First-principles data

Task: estimate the rVV10 result for C5FeO5 in C2/c (at 1 GPa) (remark: doubtful).
Answer: orientationally averaged effective hole mass (harmonic average) 5.385 m0

Q: What does HSE06 give for Ta3PdNi2 in P4/mmm?
A: The lowest zone-center optical phonon frequency (negative if imaginary) is 74.22 cm^-1.